First-principles data

At the DFT (r2SCAN) level, CoPt3Pd4 (C2/m) shows a mean distance d_avg of the 12 nearest atoms from the Pd site of 2.751 Å.

According to r2SCAN+D3(BJ), C8H10Sb2 (No. 14) has a volume per atom of 10.0 A^3/atom.